β-Si₃N₄(0001) (NH₂: 6.0 nm⁻², NH: 6.0 nm⁻²), band of the scissor of NH2 bonded to Si (2 modes per cell) at the reacting site after the step N-H* + Si(nPr)Cl3 → N-Si(nPr)Cl2* + HCl, computational cell 1.5 nm² in area by r2SCAN+rVV10 (remark: such values missed their lab check in r2SCAN+rVV10; the product may have lower forms) -> ω_harm (intensity-weighted mean) 1531 cm-1, vibrational wavenumber in the harmonic approximation with hydrogen exchanged for deuterium 1142 cm-1
Si(110) covered with hydrogen except at the reacting site, band of the Si-H stretch of SiH3 bonded to Si (3 modes per cell) at the reacting site after the step SiH4(g) → SiH3* + H* (at two bonded surface atoms (bare Si and bare Si)), computational cell 1.3 nm² in area by PBEsol (remark: the product may have lower forms) -> ω_harm (intensity-weighted mean) 2145 cm-1
H-terminated diamond(111) (one H per surface C atom), loss peak (mostly the C-H stretch of CH bonded to three C) in the infrared difference spectrum (after less before, reacting groups only, field normal to the surface, 20 cm-1 line width) of the step C-H* + MoO2Cl2 → C-MoO2Cl* + HCl, computational cell 0.9 nm² in area by r2SCAN+rVV10 (remark: the product may have lower forms) -> ω_harm 2930 cm-1
hydroxylated (101) face of α-cristobalite SiO₂ with 4.9 OH nm⁻² present as single silanols, band of the bend of OH bonded to Si (the 3rd highest in wavenumber of 3 such; one mode per cell) at the reacting site after the step O-SiH2I* + H2O → O-SiH2(OH)* + HI (earlier: SiH2I2 binds at O-H and loses I as HI), computational cell 1.6 nm² in area by PBEsol (remark: such values missed their lab check in r2SCAN+rVV10; the product may have lower forms) -> ω_harm 900 cm-1